Relaxed structures from a DFT study of C on Se's site beside C on Se's site across the layer in free-standing monolayer 2H-WSe2

They can include metastable forms and reference structures, such as a clean host or a free molecule. Learned potentials proposed many of the starting structures, and made any amorphous part.

A slab (C2Se160W81, charge -1, net moment 1 μB), relaxed in r2SCAN+rVV10:
243
Lattice="29.6926 0 0 -14.8463 25.7145 0 0 0 19" pbc="T T F"
Se 3.266 1.902 7.829
Se 6.588 1.901 7.834
Se 9.892 1.903 7.837
Se 13.195 1.904 7.836
Se 16.498 1.904 7.836
Se 19.801 1.903 7.838
Se 23.104 1.901 7.832
Se 26.427 1.901 7.825
Se -1.629 4.735 7.826
Se 1.63 4.735 7.828
Se 4.932 4.752 7.847
Se 8.239 4.758 7.837
Se 11.543 4.76 7.837
Se 14.846 4.761 7.837
Se 18.15 4.76 7.837
Se 21.453 4.758 7.836
Se 24.76 4.753 7.844
Se -3.29 7.612 7.832
Se 0 7.612 7.837
Se 3.29 7.612 7.833
Se 6.59 7.614 7.837
Se 9.892 7.616 7.837
Se 13.195 7.618 7.837
Se 16.498 7.618 7.837
Se 19.8 7.616 7.838
Se 23.102 7.614 7.836
Se -4.944 10.472 7.838
Se -1.648 10.474 7.836
Se 1.648 10.473 7.836
Se 4.945 10.472 7.837
Se 8.244 10.474 7.837
Se 11.545 10.476 7.837
Se 14.846 10.476 7.837
Se 18.148 10.476 7.837
Se 21.448 10.474 7.837
Se -6.597 13.332 7.836
Se -3.298 13.332 7.836
Se 0 13.333 7.836
Se 3.298 13.332 7.836
Se 6.597 13.332 7.836
Se 9.896 13.334 7.837
Se 13.196 13.336 7.837
Se 16.496 13.336 7.837
Se 19.796 13.334 7.837
Se -8.248 16.193 7.836
Se -4.948 16.191 7.836
Se -1.649 16.191 7.836
Se 1.649 16.191 7.836
Se 4.948 16.191 7.836
Se 8.248 16.193 7.836
Se 11.547 16.195 7.837
Se 14.846 16.197 7.837
Se 18.145 16.195 7.837
Se -6.599 19.049 7.836
Se -3.299 19.048 7.836
Se 0 19.048 7.836
Se 3.299 19.048 7.836
Se 6.599 19.049 7.836
Se -9.899 19.054 7.837
Se 9.899 19.054 7.838
Se 13.197 19.057 7.837
Se 16.495 19.058 7.836
Se -11.549 21.916 7.833
Se -8.25 21.908 7.836
Se -4.949 21.905 7.836
Se -1.65 21.905 7.836
Se 1.65 21.905 7.836
Se 4.949 21.905 7.836
Se 8.249 21.908 7.835
Se 11.549 21.916 7.832
Se 14.847 21.924 7.845
Se -13.21 24.793 7.828
Se -9.904 24.766 7.838
Se -6.602 24.762 7.836
Se -3.301 24.762 7.836
Se 0 24.762 7.836
Se 3.301 24.762 7.836
Se 6.601 24.762 7.835
Se 9.904 24.765 7.836
Se 13.211 24.793 7.826
C 0 1.905 8.646
W 0 0.048 9.5
W 3.291 0.005 9.501
W 6.596 0.001 9.501
W 9.895 -0.002 9.501
W 13.196 -0.001 9.501
W 16.497 -0.001 9.501
W 23.097 0 9.499
W 26.402 0.005 9.499
W -1.609 2.833 9.499
W 1.607 2.833 9.501
W 4.936 2.839 9.502
W 24.757 2.839 9.499
W 8.238 2.852 9.501
W 11.544 2.855 9.501
W 14.846 2.855 9.501
W 18.148 2.855 9.501
W 21.455 2.852 9.5
W -3.277 5.712 9.5
W 0 5.704 9.5
W 3.277 5.713 9.502
W 6.591 5.71 9.502
W 9.892 5.711 9.501
W 13.195 5.712 9.501
W 16.498 5.712 9.501
W 19.801 5.709 9.501
W 23.102 5.71 9.5
W -4.94 8.565 9.5
W -1.649 8.569 9.5
W 1.649 8.569 9.501
W 4.94 8.565 9.501
W 8.242 8.568 9.501
W 11.544 8.57 9.501
W 14.846 8.57 9.501
W 18.148 8.57 9.501
W 21.452 8.569 9.501
W -6.595 11.427 9.501
W -3.296 11.428 9.501
W 0 11.428 9.501
W 3.297 11.428 9.501
W 6.595 11.427 9.501
W 9.895 11.428 9.501
W 13.196 11.429 9.501
W 16.497 11.429 9.501
W 19.798 11.428 9.501
W -8.246 14.287 9.501
W -4.947 14.286 9.501
W -1.649 14.286 9.501
W 1.649 14.286 9.501
W 4.947 14.286 9.501
W 8.246 14.287 9.501
W 11.546 14.289 9.501
W 14.846 14.289 9.501
W 18.146 14.289 9.501
W -9.897 17.147 9.501
W -6.598 17.144 9.501
W -3.299 17.143 9.501
W 0 17.143 9.501
W 3.299 17.143 9.501
W 6.598 17.144 9.501
W 9.897 17.147 9.501
W 16.496 17.15 9.501
W 13.195 17.15 9.501
W -11.548 20.011 9.501
W -8.248 20.003 9.501
W -4.948 20 9.501
W -1.649 20 9.501
W 1.649 20 9.501
W 4.948 20 9.501
W 8.246 20.003 9.5
W 11.548 20.011 9.5
W 14.846 20.009 9.501
W -13.187 22.878 9.501
W -9.899 22.859 9.501
W -6.599 22.858 9.501
W -3.299 22.857 9.501
W 0 22.857 9.501
W 3.299 22.857 9.501
W 6.599 22.858 9.5
W 9.899 22.859 9.499
W 13.187 22.877 9.5
W 4.951 25.712 9.5
C -0.001 1.905 10.355
Se 3.265 1.901 11.175
Se 6.588 1.901 11.169
Se 9.892 1.903 11.165
Se 13.195 1.904 11.165
Se 16.498 1.904 11.165
Se 19.801 1.903 11.163
Se 23.105 1.9 11.167
Se 26.427 1.901 11.172
Se -1.63 4.734 11.173
Se 1.629 4.735 11.175
Se 4.932 4.753 11.157
Se 8.24 4.758 11.165
Se 11.543 4.76 11.165
Se 14.846 4.761 11.164
Se 18.15 4.76 11.165
Se 21.454 4.757 11.164
Se 24.76 4.752 11.155
Se -3.291 7.612 11.168
Se 0 7.612 11.164
Se 3.29 7.612 11.169
Se 6.59 7.614 11.165
Se 9.892 7.616 11.164
Se 13.195 7.618 11.164
Se 16.498 7.618 11.164
Se 19.8 7.616 11.163
Se 23.103 7.614 11.164
Se -4.944 10.472 11.163
Se -1.648 10.473 11.165
Se 1.648 10.474 11.165
Se 4.945 10.472 11.165
Se 8.244 10.474 11.165
Se 11.545 10.476 11.164
Se 14.846 10.476 11.164
Se 18.148 10.476 11.164
Se 21.448 10.474 11.165
Se -6.597 13.332 11.165
Se -3.298 13.332 11.165
Se 0 13.333 11.165
Se 3.298 13.332 11.165
Se 6.597 13.332 11.165
Se 9.896 13.334 11.164
Se 13.196 13.336 11.164
Se 16.496 13.336 11.164
Se 19.796 13.334 11.164
Se -8.248 16.193 11.165
Se -4.948 16.191 11.165
Se -1.649 16.191 11.165
Se 1.649 16.191 11.165
Se 4.948 16.191 11.165
Se 8.248 16.193 11.165
Se 11.547 16.195 11.165
Se 14.846 16.197 11.164
Se 18.145 16.195 11.165
Se -6.599 19.049 11.165
Se -3.299 19.048 11.165
Se 0 19.048 11.165
Se 3.299 19.048 11.165
Se 6.599 19.049 11.165
Se -9.899 19.054 11.165
Se 9.899 19.054 11.163
Se 13.197 19.058 11.165
Se 16.495 19.058 11.165
Se -11.549 21.916 11.169
Se -8.249 21.908 11.165
Se -4.949 21.905 11.165
Se -1.65 21.905 11.165
Se 1.65 21.905 11.165
Se 4.949 21.905 11.165
Se 8.25 21.908 11.165
Se 11.549 21.916 11.168
Se 14.846 21.924 11.155
Se -13.211 24.793 11.174
Se -9.904 24.766 11.165
Se -6.601 24.762 11.165
Se -3.301 24.762 11.165
Se 0 24.762 11.165
Se 3.301 24.762 11.165
Se 6.602 24.762 11.165
Se 9.904 24.766 11.162
Se 13.21 24.793 11.173

A slab (C2Se70W36, charge -2), relaxed in rev-vdW-DF2:
108
Lattice="19.8263 0 0 -9.9132 17.1701 0 0 0 19" pbc="T T F"
Se 3.266 1.915 7.805
Se 6.597 1.905 7.814
Se 9.913 1.906 7.825
Se 13.229 1.905 7.814
Se 16.56 1.914 7.803
Se -1.639 4.733 7.804
Se 1.64 4.733 7.804
Se 4.946 4.763 7.831
Se 8.258 4.765 7.821
Se 11.569 4.765 7.821
Se 14.881 4.763 7.831
Se -3.296 7.623 7.814
Se 0 7.61 7.826
Se 3.296 7.622 7.815
Se 6.604 7.63 7.821
Se 9.913 7.631 7.825
Se 13.223 7.63 7.821
Se -4.955 10.494 7.825
Se -1.65 10.488 7.82
Se 1.651 10.488 7.82
Se 4.955 10.494 7.825
Se 8.259 10.498 7.821
Se 11.567 10.498 7.821
Se -6.612 13.366 7.814
Se -3.307 13.358 7.82
Se 0 13.354 7.822
Se 3.308 13.358 7.82
Se 6.612 13.366 7.814
Se 9.913 13.367 7.831
Se -8.286 16.246 7.804
Se -4.975 16.227 7.826
Se -1.657 16.217 7.82
Se 1.657 16.217 7.82
Se 4.975 16.226 7.825
Se 8.287 16.246 7.804
C -0.001 1.908 8.647
W 0 0.044 9.5
W 3.281 0.014 9.5
W 6.605 0.003 9.5
W 13.222 0.003 9.5
W 16.546 0.014 9.5
W -1.616 2.841 9.5
W 1.614 2.84 9.5
W 4.949 2.847 9.501
W 14.878 2.846 9.5
W 8.251 2.856 9.5
W 11.575 2.856 9.5
W -3.287 5.724 9.5
W 0 5.696 9.5
W 3.288 5.724 9.501
W 6.608 5.723 9.5
W 9.914 5.717 9.5
W 13.219 5.722 9.5
W -4.946 8.579 9.5
W -1.653 8.58 9.5
W 1.653 8.579 9.5
W 4.947 8.579 9.5
W 8.256 8.588 9.5
W 11.571 8.588 9.5
W -3.3 11.449 9.5
W 0 11.444 9.5
W 3.3 11.449 9.5
W 9.913 11.448 9.5
W -6.608 11.458 9.5
W 6.609 11.458 9.5
W -8.252 14.322 9.5
W -4.961 14.311 9.5
W -1.654 14.31 9.5
W 1.654 14.309 9.5
W 4.962 14.31 9.5
W 8.252 14.322 9.5
W 0 17.165 9.5
C -0.001 1.908 10.353
Se 3.266 1.915 11.196
Se 6.597 1.905 11.186
Se 9.913 1.906 11.176
Se 13.23 1.904 11.186
Se 16.56 1.915 11.196
Se -1.639 4.733 11.196
Se 1.639 4.733 11.197
Se 4.946 4.763 11.17
Se 8.258 4.765 11.18
Se 11.569 4.765 11.179
Se 14.881 4.763 11.169
Se -3.296 7.622 11.186
Se 0 7.61 11.175
Se 3.296 7.622 11.186
Se 6.604 7.63 11.18
Se 9.914 7.631 11.175
Se 13.223 7.63 11.179
Se -4.955 10.494 11.175
Se -1.651 10.488 11.18
Se 1.651 10.488 11.18
Se 4.955 10.494 11.176
Se 8.259 10.498 11.179
Se 11.567 10.498 11.179
Se -6.612 13.366 11.186
Se -3.307 13.358 11.18
Se 0 13.354 11.178
Se 3.308 13.358 11.18
Se 6.612 13.366 11.186
Se 9.913 13.367 11.169
Se -8.286 16.246 11.196
Se -4.975 16.227 11.175
Se -1.657 16.217 11.18
Se 1.657 16.217 11.18
Se 4.975 16.227 11.175
Se 8.286 16.246 11.196

A slab (C2Se160W81, charge -2), relaxed in r2SCAN+rVV10:
243
Lattice="29.6926 0 0 -14.8463 25.7145 0 0 0 19" pbc="T T F"
Se 3.259 1.913 7.82
Se 6.582 1.902 7.83
Se 9.891 1.903 7.836
Se 13.195 1.902 7.836
Se 16.498 1.902 7.836
Se 19.802 1.903 7.839
Se 23.11 1.902 7.83
Se 26.434 1.912 7.819
Se -1.636 4.723 7.819
Se 1.637 4.723 7.82
Se 4.936 4.755 7.845
Se 8.24 4.757 7.836
Se 11.543 4.759 7.836
Se 14.846 4.759 7.837
Se 18.149 4.759 7.836
Se 21.453 4.757 7.836
Se 24.757 4.754 7.845
Se -3.289 7.607 7.83
Se 0 7.594 7.84
Se 3.289 7.606 7.83
Se 6.59 7.615 7.836
Se 9.892 7.616 7.837
Se 13.195 7.617 7.837
Se 16.498 7.617 7.837
Se 19.8 7.616 7.838
Se 23.103 7.615 7.836
Se -4.943 10.472 7.839
Se -1.646 10.467 7.836
Se 1.647 10.467 7.836
Se 4.944 10.471 7.836
Se 8.243 10.474 7.836
Se 11.544 10.476 7.837
Se 14.846 10.476 7.837
Se 18.148 10.476 7.837
Se 21.449 10.474 7.836
Se -6.595 13.333 7.836
Se -3.297 13.331 7.836
Se 0 13.33 7.836
Se 3.297 13.331 7.836
Se 6.595 13.333 7.836
Se 9.895 13.335 7.837
Se 13.196 13.336 7.837
Se 16.497 13.336 7.837
Se 19.798 13.335 7.837
Se -8.247 16.194 7.836
Se -4.948 16.191 7.836
Se -1.649 16.19 7.836
Se 1.649 16.19 7.836
Se 4.948 16.191 7.836
Se 8.247 16.194 7.836
Se 11.546 16.196 7.836
Se 14.846 16.197 7.837
Se 18.146 16.196 7.836
Se -3.299 19.049 7.836
Se 0 19.048 7.836
Se 3.299 19.049 7.836
Se -9.9 19.054 7.836
Se -6.6 19.051 7.836
Se 6.6 19.051 7.836
Se 9.899 19.055 7.839
Se 13.196 19.057 7.836
Se 16.497 19.057 7.836
Se -11.553 21.92 7.83
Se -8.254 21.912 7.836
Se -4.952 21.907 7.836
Se -1.65 21.905 7.836
Se 1.65 21.905 7.836
Se 4.952 21.907 7.837
Se 8.254 21.912 7.836
Se 11.553 21.92 7.83
Se 14.847 21.92 7.845
Se -13.224 24.793 7.82
Se -9.919 24.775 7.84
Se -6.608 24.764 7.836
Se -3.303 24.761 7.836
Se 0 24.761 7.836
Se 3.303 24.761 7.836
Se 6.608 24.764 7.836
Se 9.919 24.774 7.84
Se 13.224 24.793 7.819
C -0.001 1.905 8.656
W 0 0.046 9.5
W 3.273 0.015 9.5
W 6.59 0.004 9.5
W 9.893 -0.002 9.5
W 23.103 0.004 9.5
W 26.42 0.015 9.5
W -1.611 2.835 9.5
W 1.609 2.834 9.5
W 4.939 2.845 9.501
W 24.754 2.844 9.5
W 8.236 2.851 9.5
W 11.545 2.854 9.5
W 14.846 2.853 9.5
W 18.148 2.854 9.5
W 21.457 2.851 9.5
W -3.282 5.712 9.5
W 0 5.684 9.5
W 3.283 5.711 9.501
W 6.594 5.712 9.5
W 9.893 5.71 9.5
W 13.195 5.711 9.5
W 16.498 5.711 9.5
W 19.8 5.709 9.5
W 23.099 5.712 9.5
W -4.937 8.564 9.5
W -1.649 8.562 9.5
W 1.649 8.562 9.5
W 4.937 8.564 9.5
W 8.242 8.569 9.5
W 11.544 8.57 9.5
W 14.846 8.57 9.5
W 18.148 8.57 9.5
W 21.452 8.57 9.5
W -6.595 11.428 9.5
W -3.294 11.427 9.5
W 0 11.425 9.5
W 3.295 11.426 9.5
W 6.595 11.428 9.5
W 9.894 11.429 9.5
W 13.195 11.429 9.5
W 16.497 11.429 9.5
W 19.799 11.429 9.5
W -8.245 14.288 9.5
W -4.946 14.286 9.5
W -1.649 14.286 9.5
W 1.649 14.286 9.5
W 4.946 14.286 9.5
W 8.245 14.288 9.5
W 11.545 14.289 9.5
W 14.846 14.289 9.5
W 18.147 14.289 9.5
W -9.896 17.147 9.5
W -6.597 17.146 9.5
W -3.298 17.144 9.5
W 0 17.143 9.5
W 3.298 17.144 9.5
W 6.597 17.146 9.5
W 9.896 17.147 9.5
W 13.194 17.15 9.5
W 16.497 17.149 9.5
W -11.548 20.014 9.5
W -8.248 20.005 9.5
W -4.949 20.001 9.5
W -1.649 20 9.5
W 1.649 20 9.5
W 4.949 20.001 9.5
W 8.247 20.006 9.5
W 11.548 20.014 9.5
W 14.846 20.005 9.5
W -13.191 22.873 9.5
W -9.905 22.863 9.5
W -6.601 22.859 9.5
W -3.3 22.857 9.5
W 0 22.856 9.5
W 3.3 22.857 9.5
W 6.602 22.859 9.5
W 9.906 22.862 9.5
W 13.191 22.873 9.5
W -1.651 25.712 9.5
W 1.651 25.712 9.5
W 4.953 25.711 9.5
C -0.001 1.905 10.344
Se 3.258 1.913 11.181
Se 6.583 1.902 11.17
Se 9.891 1.903 11.164
Se 13.195 1.902 11.164
Se 16.498 1.902 11.164
Se 19.802 1.903 11.161
Se 23.11 1.902 11.17
Se 26.434 1.913 11.181
Se -1.636 4.723 11.181
Se 1.636 4.722 11.181
Se 4.936 4.755 11.156
Se 8.24 4.757 11.164
Se 11.543 4.759 11.164
Se 14.846 4.759 11.163
Se 18.149 4.759 11.164
Se 21.453 4.757 11.164
Se 24.757 4.754 11.155
Se -3.289 7.607 11.17
Se 0 7.594 11.16
Se 3.289 7.606 11.17
Se 6.59 7.615 11.164
Se 9.892 7.616 11.163
Se 13.195 7.617 11.163
Se 16.498 7.617 11.163
Se 19.801 7.616 11.162
Se 23.103 7.615 11.164
Se -4.943 10.471 11.161
Se -1.646 10.467 11.164
Se 1.647 10.467 11.164
Se 4.944 10.471 11.164
Se 8.243 10.474 11.164
Se 11.544 10.476 11.163
Se 14.846 10.476 11.163
Se 18.148 10.476 11.163
Se 21.449 10.474 11.164
Se -6.595 13.333 11.164
Se -3.297 13.331 11.164
Se 0 13.33 11.164
Se 3.297 13.331 11.164
Se 6.595 13.333 11.164
Se 9.895 13.335 11.163
Se 13.196 13.336 11.163
Se 16.497 13.336 11.163
Se 19.798 13.335 11.163
Se -8.247 16.194 11.164
Se -4.948 16.191 11.164
Se -1.649 16.19 11.164
Se 1.649 16.19 11.164
Se 4.948 16.191 11.164
Se 8.247 16.194 11.164
Se 11.546 16.196 11.164
Se 14.846 16.197 11.163
Se 18.146 16.196 11.164
Se -3.299 19.049 11.164
Se 0 19.048 11.164
Se 3.299 19.049 11.164
Se -9.9 19.054 11.164
Se -6.6 19.051 11.164
Se 6.6 19.051 11.164
Se 9.899 19.055 11.161
Se 13.196 19.057 11.164
Se 16.497 19.057 11.164
Se -11.553 21.92 11.17
Se -8.254 21.912 11.164
Se -4.952 21.907 11.164
Se -1.65 21.905 11.164
Se 1.65 21.905 11.164
Se 4.952 21.907 11.164
Se 8.254 21.912 11.164
Se 11.553 21.92 11.17
Se 14.846 21.92 11.155
Se -13.224 24.793 11.181
Se -9.919 24.775 11.16
Se -6.608 24.764 11.164
Se -3.303 24.761 11.164
Se 0 24.761 11.164
Se 3.303 24.761 11.164
Se 6.608 24.764 11.164
Se 9.919 24.775 11.16
Se 13.224 24.793 11.181
